- eta-Cr₃Nb₃C, Ti substituting for Nb, 1 in 12: HSE06 (remark: doubtful: the average over energy may be far from the value at the Fermi level itself, and can even change the other way) density of states within about 0.4 eV of the Fermi level 0.382 states/eV per atom
- RhRuSr₂Si₂ in No. 115, neutral antisite Rh on the Si sublattice, 24-atom cell: HSE06 density of states within about 0.4 eV of the Fermi level 0.369 states/eV per atom
- Cu2Al5 in R-3m, In substituting for Al (next to 12 Al), 1 in 35: LDA density of states within about 0.4 eV of the Fermi level 0.344 states/eV per atom
- Ni₄NbTaZr₂Ge₈ in No. 107: HISS (remark: doubtful: a missing or small moment may come from starting with too little spin, or none) density of states within about 0.4 eV of the Fermi level 0.471 states/eV per atom